PbF$_2$ (110) (Fm$\bar{3}$m) on CaHI (001) (P4/nmm)
functional: r2SCAN+rVV10
work of separation: 0.19 J/m2
shortest nearest-neighbour distance across the interface: 3.44 Å
interface dipole potential step ΔV: -0.07 eV

Hg0.25Mg0.75Te/Cd0.125Mg0.875Te on CdS0.0625Te0.9375(001)
functional: HSE06 with spin–orbit coupling
conduction-band edge of Cd$_{0.125}$Mg$_{0.875}$Te above that of Hg$_{0.25}$Mg$_{0.75}$Te: 0.599 eV
valence-band edge of Hg$_{0.25}$Mg$_{0.75}$Te above that of Cd$_{0.125}$Mg$_{0.875}$Te: 0.242 eV
calculated energy gap of Hg$_{0.25}$Mg$_{0.75}$Te: 1.834 eV
calculated energy gap of Cd$_{0.125}$Mg$_{0.875}$Te: 2.675 eV

F-43m InAs(110) on P-4m2 AlInAs2(100) [zincblende (110)]
functional: hybrid DFT (HSE06)
remark: not checked against measurements
valence-band edge of InAs above that of AlInAs$_2$: 0.18 eV
conduction-band edge of InAs above that of AlInAs$_2$: -0.94 eV

In (101) on a Mg-terminated KMgF$_3$ (001) substrate
functional: r2SCAN+rVV10
remark: this method failed a lab check: a work of adhesion's change between two substrates
work of separation: 0.35 J/m2
W$_{ad}$ (capped at 2γ_metal): 0.35 J/m2
θ$_c$: 109 °

Cl as an interstitial at the interface of In0.25Ga0.75N on GaN(0001), 2.85×10¹⁴ per cm²
functional: DFT (r2SCAN)
relative energy of an interstitial in the bulk of GaN (main interface site as zero): 1.20 eV
energy of an interstitial at the interface relative to the main interface site: 0.00 eV
relative energy of an interstitial in the bulk of In$_{0.25}$Ga$_{0.75}$N (main interface site as zero): 0.28 eV

Pmc21 ScAlN2(010) [wurtzite (10-10)] on Fm-3m NaH(100)
functional: r2SCAN+rVV10 with HSE06 band edges
valence-band edge of ScAlN$_2$ above that of NaH: 0.91 eV
conduction-band edge of ScAlN$_2$ above that of NaH: 0.22 eV

amorphous Zr$_{0.9}$Si$_{0.1}$O$_{1.22}$N$_{0.52}$/single-layer MoS$_2$
functional: DFT (r2SCAN)
remark: a learned potential made the glass; this method failed its lab check
mass density of the insulator: 5.112 g cm⁻³
relative permittivity of the insulating film at optical frequencies: 5.247

crystalline NbScN$_2$ on top of amorphous Al$_2$O$_3$, with 2 interfacial O atoms per nm²
functional: DFT (r2SCAN)
remark: a learned potential made the glass; this method failed its lab check
gate electrode EWF: 4.611 eV